Computed values

Formula, Space group, System, Functional, Remark, Average electron effective mass [m_e]
rhombohedral HfTiFe3Sb2, R3m, -, revTPSS, doubtful, 2.61
monoclinic ordered Bi2Se2Te0.5S0.5, C2/m, -, rev-vdW-DF2, doubtful: the gap is so narrow that the bands may be inverted, 0.12
rhombohedral HgAlBSnO6, R3, -, r²SCAN, -, 0.33
orthorhombic GeAsSe, Pnna, -, revTPSS, -, 0.42
Cs2PdHg2Cl8, C2/m, on the lattice of Rb2PdHg2Cl8, PBEsol, doubtful, 1.77
MgAl2O4 spinel, Fd-3m, -1.5% biaxial strain in the (110) plane, SCAN, -, 0.40
rhombohedral SrPdCl6, R-3m, -, PBEsol, doubtful, 0.28
fergusonite LaNbO4, C2/c, -, HSE06, doubtful: the cell's symmetry or starting geometry may have kept it from a lower structure, 1.99
monoclinic C10H8I2N2Ni, C2/c, -, TASK, doubtful, 3.82
Ag4Cd2SnGeS8, Pm, at 4.5 GPa, PBEsol, -, 0.11
AgZnGaS3, Cm, -2% biaxial strain in the (001) plane, mBJ, -, 0.27
Mg3SeTe2, P-3m1, -, r²SCAN, -, 0.25
hexagonal N, P63/mmc, "+2% (0001) biaxial strain, out-of-plane dimension fixed", PBEsol+D3, -, 1.88
ScIn3S6, R32, R32 order with 50% unlike pairs, TM, -, 0.18
AlGaP2Te4Se4, P1, -0.5% uniaxial strain along [100], PBEsol, -, 0.60
trigonal AlAsSiS, P3m1, "biaxial ε∥ = +0.5%, (0001) plane", r2SCAN+D3(BJ), -, 0.53
trigonal Zn2Hg4SSe5, P3m1, -, MVS, -, 0.10
monoclinic InGa5Te3Se3, Cm, "biaxial ε∥ = +0.5%, (001) plane", vdW-DF-cx, -, 0.26
monoclinic La2ScInO6, P21/c, at p = 6 GPa, PBEsol, -, 0.65
cubic BaSrScFeO6, F-43m, -, r²SCAN, -, 0.92
tetragonal Ag2AlBSe4, I-4, -, HSE06, -, 0.16
Sr2TeCl2, P-3m1, on the lattice of Ca2TeCl2, rev-vdW-DF2, -, 0.46
monoclinic ordered Cs2PdTe1.5Se0.5, C2/m, "Cm-ordered, unlike-pair fraction 0%", PBEsol, -, 0.64
orthorhombic Al4GaNP4, Imm2, +2% [001] uniaxial strain, r²SCAN, -, 0.24
C8H8OS2, P-1, "+1.5% biaxial strain in the (001) plane, other dimensions held", HSE06+D3(BJ), -, 4.49
monoclinic C6H21GaN3P, Cc, -, rVV10, -, 0.93
monoclinic ordered Sr0.5Ca0.5S2, C2/m, -, PBEsol+D3(BJ), doubtful, 0.35
trigonal Mg2BeCd3Se6, P3m1, -, TASK, -, 0.24
Ca4SnGeTe6, C2/m, -, r²SCAN, doubtful, 0.13
NbSe2Cl2, -, "nanosheet, uniaxial ΔL/L0 = -2% along the in-plane direction orthogonal to a shortest lattice vector", LDA, -, 1.15
monoclinic Ta2SnO6, C2/c, "biaxial ε∥ = -3%, (010) plane", GLLB-SC, doubtful, 2.01
tetragonal Ag3CuS2, I41/a, "biaxial ε∥ = +1.6%, (001) plane", PBEsol, doubtful: the result may have an error that comes from the set-up or the analysis, 0.45